thermal ALD of NiSi₂ on Si-terminated NiSi₂(111) using Ni(CO)₄ and then SiH₃N(CH₃)₂ (doses: 10 Pa for 2 s then 100 Pa for 10 s, with 5 s purges) was studied in a mean-field microkinetic model on optB88-vdW//rev-vdW-DF2 (worse than guessing on published processes) (remark: this model missed its lab check; growth from the precursor alone may be false; the model has no sink for the precursor's carbon, so any that stays limits growth; no growth of NiSi2, with solid SiO2 favoured; that may be false, as this functional puts deposition too far uphill), where its net per-cycle Ni growth at 100 °C equals 0.00 atoms/nm² and its net per-cycle Si growth at 100 °C equals 0.00 atoms/nm².
Within a mean-field microkinetic model on RPBE//rev-vdW-DF2 (worse than guessing on published processes), thermal ALD of Ni2Si on Ni-terminated δ-Ni2Si(100) (axes b < a < c) from NiCp2, then SiH4 (doses: 10 Pa for 2 s then 100 Pa for 10 s, with 5 s purges) (remark: this model missed its lab check; the model has no sink for the precursor's carbon, so any that stays limits growth; saturation is unsure, as dense layers rebuild the surface; no growth of Ni2Si; that may be false, as this functional puts deposition too far uphill) is found to have a net per-cycle Ni growth at 100 °C of 0.00 atoms/nm², a net per-cycle Si growth at 100 °C of 0.00 atoms/nm², a net per-cycle Ni growth at 200 °C of 0.00 atoms/nm², a net per-cycle Si growth at 200 °C of 0.00 atoms/nm², a net per-cycle Ni growth at 300 °C of 0.00 atoms/nm² and a net per-cycle Si growth at 300 °C of 0.00 atoms/nm².
thermal ALD of NiSi on Ni/Si-terminated NiSi(111) from Ni(CH2CHCH2)2, then SiH4, then H2 (doses: 10 Pa for 2 s then 100 Pa for 10 s then 100 Pa for 10 s, with 5 s purges) was studied in a mean-field microkinetic model on RPBE//rev-vdW-DF2 (worse than guessing on published processes) (remark: this model missed its lab check; growth from the precursor alone may be false; the model has no sink for the precursor's carbon, so any that stays limits growth; no growth of NiSi, with solid C favoured; that may be false, as this functional puts deposition too far uphill; not yet steady), where its net per-cycle Ni growth at 200 °C equals 0.022 atoms/nm² and its net per-cycle Si growth at 200 °C equals 0.025 atoms/nm².